Task: estimate the DFT (r2SCAN) result for In3 La1 Rh2 [P6/mmm].
Answer: density of electronic states g(E) within roughly 0.4 eV on either side of the Fermi level 0.696 states/eV per atom and Γ-point frequency of the computational cell's topmost phonon branch 241.4 cm-1